rhombohedral Al4PAs3 (R3m, no. 160), Ge_P, site fraction 1/4; r²SCAN; substitution energy 2.49 eV
wurtzite CdSe (P63mc, no. 186), V_Se^0, 36-atom host supercell; DFT-LDA; average outward breathing displacement of the defect's nearest neighbours -0.467 Å; maximum displacement of a host atom from its unrelaxed position 0.891 Å
monoclinic SnSi5C3Ge3 (Pm, no. 6), Al_Si (site 3 of 5), doped with 10% aluminum; GGA-PBE; DOS near EF (about ±0.4 eV) 0.106 states/eV per atom
tetragonal MgCl2 (P42/mnm, no. 136), Te_Cl, doped at 1 in 16, biaxially strained by -1% in the (001) plane; GGA-PBEsol; theoretical largest gap near EF 2.367 eV; theoretical electronic gap between occupied and empty levels 0.811 eV; vs experiment: undoped MgCl2 (R-3m): band gap = 9.2 eV
cubic In3SrNaP4 (P-43m, no. 215), Cd_Na, site fraction 1/4; RPBE (remark: doubtful: it includes the strain energy of another functional's geometry); substitution energy 0.48 eV
monoclinic VNbO5 (Cc, no. 9); MACE-MPA-0 (machine-learned potential); B0 95 GPa
Ge5C3 (P-43m); GGA-PBEsol (remark: doubtful: it includes the strain energy of another functional's geometry); enthalpy of mixing ΔH_mix with respect to pure Fd-3m carbon and Fd-3m germanium 646.6 meV per atom
M'-YTaO4 (P2/c), (010) surface, 16.3 Å film; GGA-PBEsol; ionization potential 7.63 eV
CuPt-ordered AlGaAs2 (R3m), neutral As-on-Al antisite, 28-atom cell; GGA-PBE; average outward breathing displacement of the defect's nearest neighbours 0.139 Å; maximum displacement of a host atom from its unrelaxed position 0.153 Å
trigonal Ga6PAs5 (P3m1, no. 156), V_As^0 (site 1 of 5), 36-atom host supercell; GGA-PBEsol (remark: doubtful); total spin magnetic moment of the cell 0.249 μ_B; maximum site-projected spin moment 0.027 μ_B
monoclinic ZnHg4Te5 (Cm, no. 8); GGA-PBE; a 8.035 Å; b-axis lattice constant 4.641 Å; unit-cell parameter c 19.17 Å
W2MoGe2Si4 (Fmm2), (100) surface, 9.2 Å film; r²SCAN; DOS near EF (about ±0.2 eV) 0.492 states/eV per atom
rhombohedral ZnCdTe2 (R3m, no. 160); PBE0@PBE; theoretical direct gap Eg,dir 2.031 eV
orthorhombic W5V2N7 (Amm2, no. 38), C_N (site 7 of 7), doped with 7.14% carbon; r²SCAN+SOC; DOS near EF (about ±0.4 eV) 0.462 states/eV per atom
triclinic ZnMg3Si4N8 (P1, no. 1), N_i^0, pure-element reservoirs, 32-atom supercell; MACE-MPA-0+D3(BJ) (machine-learned potential); ΔEf 3.70 eV
monoclinic ZnMg3O4 (P2/m, no. 10); HSE; theoretical largest gap near EF 4.755 eV; theoretical electronic gap between occupied and empty levels 4.755 eV